Calculated properties

revPBE+D3(BJ) predicts that a sheet of As1 Ge1 Se1 in Pnna (2-layer stack) has a calculated band gap of 1.8 eV.
r2SCAN predicts that the (001) surface of MgGeO2 in Pnma (5.0 Å film) has a calculated smallest direct gap of 3.853 eV.
PBEsol gives In2Al2Se5S in C2 an energy of formation of -0.7 eV per atom.
PBE predicts that Al1 As3 Ga1 In1 in Cm has a lattice constant a of 13.80 Å, a lattice constant b of 4.162 Å and a lattice constant c of 5.889 Å.
r²SCAN+rVV10 predicts that a sheet of Hf1 Pt2 S6 in C2/m (1L) has an ionization potential of 6.4 eV.
optB88-vdW gives Ga substituting for In in InH2F in P4/mmm (1 in 8) a density of states within about 0.4 eV of the Fermi level of 0.054 states/eV per atom.
PBEsol gives neutral Mn_Zn in Mn1 Zn1 in Pm-3m (supercell of 32 atoms, under manganese-rich conditions) a defect formation energy of 0.7 eV.
PBE predicts that Ga_Sn in C1 Sn1 in Fm-3m (substituted fraction x = 1/16) has a lattice constant a of 4.769 Å, a mean distance from the doped site to its 6 nearest neighbours of 2.368 Å and a change in volume per atom of -1.308 %.
LDA gives Co1 In2 Ni1 in P4/mmm an energy of formation of -0.1 eV per atom.
LAK predicts that the (100) surface of Ga2SeS in Pmn21 (9.3 Å film) has an ionization potential of 5.5 eV.
r2SCAN gives the (010) O5 Ta2 surface in Cmmm (film thickness 6.6 Å) an electron affinity of 3.5 eV. When O5 Ta2 (phase not stated) is measured, the electron affinity is 3.3 eV.
PBE predicts that ordered Sb4Te1.5Se1.5 in C2/m has a density of 6.054 g/cm³, a mean distance to the nearest neighbour of 2.931 Å, a lattice constant a of 27.86 Å, a lattice constant b of 4.270 Å, a lattice constant c of 7.378 Å and a β of the conventional cell of 94.89 °.